DFT results

| formula | space group | system | theory | remark | work function φ [eV] | measured |
|---|---|---|---|---|---|---|
| IrGeP | Pmn21 | (110) surface plane, film thickness 10.1 Å | optB86b-vdW | - | 4.99 | - |
| Co2Al3 | I4/mmm | (001) surface plane, film thickness 14.1 Å | DFT-HSE06 | - | 3.75 | - |
| BaGeAs | P-6m2 | (11-20) surface plane, film thickness 18.3 Å | r²SCAN+SOC | - | 3.24 | - |
| SmRh | Pm-3m | (110) surface plane, film thickness 9.7 Å | DFT-PBEsol | - | 3.00 | - |
| Si2Se | Cmcm | two-dimensional (2D) nanosheet, 3 ML | rVV10 | - | 4.70 | - |
| Rh5Cu | P4/mmm | (110) surface, 5.7 Å film | r²SCAN+rVV10+SOC | - | 5.00 | - |
| Cs2AgCl | Cmcm | (001) surface, 19.5 Å film | DFT-r2SCAN | - | 1.75 | - |
| Zr2TaTe6 | C2/m | two-dimensional (2D) nanosheet, number of layers: 1 | rev-vdW-DF2 | - | 4.79 | - |
| PuOs2Si2 | I4/mmm | (100) surface, 8.2 Å film | PBEsol+SOC | - | 4.46 | - |
| NbCrTe5 | P21/m | (010) surface plane, film thickness 9.6 Å | TM | - | 4.85 | - |
| Ta2Nb2Ru | I4/mmm | (001) surface plane, film thickness 16.3 Å | DFT-PBEsol | - | 4.13 | - |
| SrNiGe2 | Cmcm | (001) surface, 6.3 Å film | N12 | - | 3.27 | - |
| Te | Pm-3m | (001) surface plane, film thickness 9.7 Å | DFT-r2SCAN | doubtful | 4.47 | Te (P3121): work function = 4.7 eV (polycrystal, preferred literature value) |
| Ni2AlP | P21/c | (010) surface, 5.4 Å film | r²SCAN+rVV10 | - | 4.96 | - |
| CaAg2GaS4 | I-42m | (100) surface, 10.2 Å film | DFT-HSE06 | - | 6.62 | - |
| Sc3Sb2S | P-3m1 | (11-20) surface, 7.8 Å film | DFT (LDA) | - | 3.94 | - |
| BaCuO2 | P3121 | (10-10) surface plane, film thickness 11.4 Å | r²SCAN+rVV10 | - | 3.88 | - |
| Ag | Fm-3m | (311) surface, 15.9 Å film | TM | - | 4.23 | Ag (Fm-3m): work function = 4.3 eV (approximate) |
| CrB-type VB | - | (100) surface plane, film thickness 4.5 Å | SCAN+rVV10 | - | 4.29 | - |
| Sn2GeSi | P-3m1 | (10-10) surface, 11.0 Å film, hydrogen-capped | DFT-PBEsol | - | 4.20 | - |
| MgLa3Al2 | P4/mmm | (110) surface plane, film thickness 5.3 Å | mBEEF | - | 2.61 | - |
| CaMg5Ag2 | Immm | (100) surface, 5.4 Å film | DFT-PBEsol | - | 3.51 | - |
| Ti4NbN4 | I4/m | (100) surface plane, film thickness 10.0 Å | DFT-PBEsol | - | 3.00 | - |
| TiTaW | P3m1 | (11-20) surface plane, film thickness 9.0 Å | DFT-HSE06 | - | 4.81 | - |